DFT results

SmAsO4 [I41/a], +0.8% biaxial strain parallel to (001) | r²SCAN | maximum local spin moment 4.945 Bohr magnetons | E(ε) − E(0) 1.354 meV atom⁻¹ | avg. in-plane stress (+ = tension) 2.152 GPa
TaCo4Ge6 [I-42m] | SCAN (remark: doubtful: the average over energy may be far from the value at the Fermi level itself, and can even change the other way) | average DOS within approximately ±0.4 eV of the Fermi level 0.495 states/eV per atom
LiPtLa2 [Pmc21] | GGA-PBEsol | average DOS within approximately ±0.2 eV of the Fermi level 0.969 states/eV per atom
ordered In0.625Ga0.25Al0.125N [P3m1] | PBE0 | calculated direct band gap 1.862 eV
Co3Mn [R-3m] | optB86b-vdW (remark: doubtful: it includes the strain energy of another functional's geometry) | enthalpy of formation 0.16 eV per atom
W5HfTa4 [P4/mmm] | PET-OMat-S (machine-learned potential) | Voigt–Reuss–Hill shear modulus 58.23 GPa | Hill-averaged Young's modulus 160.3 GPa | elastic modulus C11 302.9 GPa | elastic modulus C12 176.2 GPa | elastic modulus C13 173.6 GPa | elastic modulus C33 301.8 GPa
alpha-B, -0.8% [11-20] uniaxial strain | TASK | hole effective mass (harmonic mean over directions) 0.236 m0; vs measured: unstrained B (β-rhombohedral, R-3m): hole mass 1.8 m_e
ilmenite TiMgO3, -4.5% axial strain along [0001] at fixed cross-section | HSE06 | calculated direct band gap 5.436 eV | E(ε) − E(0) 20.34 meV atom⁻¹ | uniaxial stress (tension positive) -13.88 GPa; vs measured: unstrained TiMgO3 (geikielite, R-3): band gap 3.7 eV
Al2CuAgSe4 [Pmm2] | r²SCAN | configurational energy (I-42m ordering taken as zero) -1.180 meV atom⁻¹
Ga5Sb3Se3 [Pmm2] | r²SCAN | average volume per atom 28.2 Å3/atom
Fe3As [Pm-3m] | optB88-vdW | elastic Debye temperature θD 329.1 K
PtTaSe4 [P-3m1], ordered P-3m1 structure with 50% unlike-atom pairs | MS-B86bl (remark: doubtful: the cell's symmetry or starting geometry may have kept it from a lower structure) | average DOS within approximately ±0.4 eV of the Fermi level 0.434 states/eV per atom
SnCe [P63/mmc] | HSE06 | average volume per atom 32.1 Å3/atom
defect chalcopyrite Ga2HgSe4, +1% [001] uniaxial strain | GLLB-SC | hole effective mass (harmonic mean over directions) 0.300 m0
Al2Co2RhRuTi2 [P-4m2] | PET-OMat-S (machine-learned potential) | elastic modulus C44 108.2 GPa | VRH Poisson's ratio 0.296 | longitudinal wave velocity of the polycrystalline aggregate 6.511 km/s | polycrystalline transverse sound velocity 3.504 km/s | elastic Debye temperature θD 492.0 K
Zr2Al4C5 [R-3m], -0.75% biaxial strain parallel to (10-10) | r²SCAN | perpendicular strain ε⊥ along the (10-10) normal 0.391 %
Co4FeNi5 [P4/mmm] | rVV10 | average DOS within approximately ±0.2 eV of the Fermi level 1.387 states/eV per atom | spin polarisation of the electronic states near the Fermi level -78.03 % | maximum local spin moment 2.671 Bohr magnetons
MoCr3Nb2 [R-3m] | r²SCAN | lattice constant a 4.960 Å | lattice parameter c 12.35 Å | density ρ 8.284 g/cm^3 | average nearest-neighbor distance ⟨dNN⟩ 2.627 Å
SrZnC2O6 [R-3] | r2SCAN+D3(BJ)-ATM | calculated direct band gap 5.453 eV
CdZnCe [P-62m] | HSE06 | calculated bandgap energy 0.00 eV
Pt2Ti5Ta [P-4m2] | PET-OMat-S (machine-learned potential) | bulk modulus 166 GPa
Fe4TaHf2Ge4 [Immm] | r²SCAN | average DOS within approximately ±0.4 eV of the Fermi level 0.547 states/eV per atom | spin polarisation of the electronic states near the Fermi level -35.18 % | maximum local spin moment 2.244 Bohr magnetons
Ga6TeSe2S3 [P3m1], +1% [1-100] uniaxial strain | BEEF-vdW | uniaxial stress (tension positive) 0.750 GPa
LaF3 [P63/mmc] | HSE06 | enthalpy of formation -4.37 eV per atom; vs measured: LaF3 (P-3c1): formation enthalpy -1699 kJ/mol, or -4.402 eV/atom
AgAlO2 [P63/mmc], +6.75% shear strain between [0001] and [11-20] | PBEsol+D3(BJ) | me* 0.49 m0
Cd4Au5 [I4/mmm], lattice fixed to that of Au5Ag4 | OFR2 | average DOS within approximately ±0.2 eV of the Fermi level 0.286 states/eV per atom
CuMgAs [I41md] | r²SCAN | calculated bandgap energy 0.00 eV
TaMoN2 [Pmm2] | MS-PBEl | average DOS within approximately ±0.2 eV of the Fermi level 0.376 states/eV per atom | avg. Fermi velocity vF 4.652 10⁵ m/s
AlSbSSe3 [P1] | HSE06 | average volume per atom 30.1 Å3/atom
Cd2Si2Sb3P [C2] | LDA | me* 0.05 m0
C4H4O2 [P-1], at 2 GPa | DSH | calculated direct band gap 7.297 eV
NiMoW2 [Fm-3m], lattice fixed to that of Ti2MoNi | LDA | maximum local spin moment 0.000 Bohr magnetons